DFT results

In the lab, In2O3 (R-3c) shows an optical gap of 3.7 eV (corundum (α)). Within HSE06@PBE, corundum-type In2O3 (space group R-3c) is found to have a calculated band gap of 2.4 eV.

Within DFT-HSE06, VNbO5 (space group Cm) is found to have a calculated band gap of 3.2 eV.

Within DFT (LDA), the (11-20) facet of VAlC2 (space group R3m) (thickness t = 9.8 Å) is found to have a calculated band gap of 0.7 eV.

Within DFT-PBE, WGeSi (space group I4mm) is found to have a density of states within about 0.2 eV of the Fermi level of 0.193 states/eV per atom and a mean Fermi velocity of 4.647 10⁵ m/s.

Within DFT-PBE, a neutral Ge vacancy (site 5 of 5) in Ge5Si3 (space group P3m1) (32-atom cell) is found to have a net spin moment of the cell of 0.088 μB and a largest spin moment on one atom of 0.009 μB.

Within r²SCAN+D3(BJ), the point defect C_N (site 2 of 3) in Ti4HfN5 (space group R-3m) (1 of 20 replaced) is found to have a density of states within about 0.4 eV of the Fermi level of 0.374 states/eV per atom.

Within DFT-PBE, the point defect P_C (next to 3 Ta and 3 Ti) in NbTaTiC3 (space group P3m1) (16.7% P-doped) is found to have a density of states within about 0.4 eV of the Fermi level of 0.371 states/eV per atom.

Fe3Mn2 (space group C2/m) was studied in DFT (LDA), where its formation energy equals -0.1 eV/atom.

Au3In (space group Pmmn) was studied in DFT-PBE, where its density of states within about 0.2 eV of the Fermi level equals 0.302 states/eV per atom.

Within PBE+D3(BJ), a two-dimensional crystal of Ce2TeI2 (space group R-3m) (layer count 2) is found to have a density of states within about 0.2 eV of the Fermi level of 2.585 states/eV per atom, a spin polarisation near the Fermi level of 81.73 % and a largest spin moment on one atom of 1.050 μB.

The (11-20) surface of VNbC2 (space group P-6m2) (4.5 Å film) was studied in DFT-r2SCAN (remark: doubtful: it includes the strain energy of another functional's geometry), where its surface energy equals 3.1 J/m2.

IrRh2Co (space group Pmm2) was studied in DFT-PBE, where its volume equals 14 Å³/atom.